First-principles data

Task: estimate the DFT (r2SCAN) result for GaSrSbO5 (C2/c, no. 15).
Answer: average partial charge on strontium by Bader partitioning 1.66 e, average partial charge on gallium by Bader partitioning 1.94 e, average partial charge on antimony by Bader partitioning 3.13 e and average partial charge on oxygen by Bader partitioning -1.35 e

Q: What does r²SCAN+U give for CrLiSi2O6 (P21/c, no. 14)?
A: The formation energy per atom is -2.85 eV atom⁻¹.

Task: estimate the DFT (r2SCAN) result for Tl4Si5O12 (C2/c, no. 15).
Answer: hole effective mass perpendicular to the ab plane 1.6 m0 and mh* along a 9.7 m0

Q: What does DFT (r2SCAN) give for Ag3O6Se (Cmc21, no. 36)?
A: The volume is 14.1 Å3/atom.

Task: estimate the r²SCAN+rVV10 result for PuMnTlS3 (P21/m, no. 11).
Answer: electron DOS effective mass 12 m0, NC (300 K) 9.8e+20 per cm³, energy offset of the next same-spin conduction band 0.00 eV, hole effective mass mp* 1.8 m0, mh* (DOS) 3.9 m0 and effective valence band density of states (300 K) 1.9e+20 per cm³

Task: estimate the r²SCAN+U result for KMnF3 (Pnma).
Answer: NN Mn–F separation 2.10 Å and NN K–F separation 2.73 Å

Q: What does DFT (r2SCAN) give for RuTaSi (Pnma, no. 62)?
A: The shear modulus μ is 118 GPa, the elastic modulus is 307 GPa, the Poisson's ratio σ is 0.30, the density ρ is 11.8 g/cm^3, the B is 259 GPa and the universal elastic anisotropy index is 0.19.

Task: estimate the DFT (r2SCAN) result for Y2Ni3ZnSi4 (P-4m2).
Answer: spectral reflectance R(λ) at 450 nm 45 %, spectral reflectance R(λ) at 550 nm 46 %, spectral reflectance R(λ) at 633 nm 42 % and spectral reflectance R(λ) at 650 nm 42 %

Q: What does r²SCAN+rVV10 give for C2H6N6O2 (Cc, no. 9)?
A: The formation energy per atom is -0.19 eV atom⁻¹.

Task: estimate the DFT (r2SCAN) result for Zn3Au4Ag2 (C2/m, no. 12).
Answer: interband imaginary permittivity ε″ at 3 eV 6.6 and interband imaginary permittivity ε″ at 5 eV 4.1

Q: What does r²SCAN+rVV10 give for NpAgRbBr6 (P-31c, no. 163)?
A: The CBM effective mass is 19.00 m0.

Q: What does DFT (r2SCAN) give for PdCa2Ba (Cmcm, no. 63)?
A: The formation energy per atom is -0.37 eV atom⁻¹.